First-principles data

D1a WNi4(101) surface (11.9 Å film) was studied in r2SCAN, where its average nearest-neighbor distance equals 2.449 Å, its z_max − z_min of the slab's atomic positions equals 11.13 Å and its separation of the closest pair of atoms equals 2.403 Å.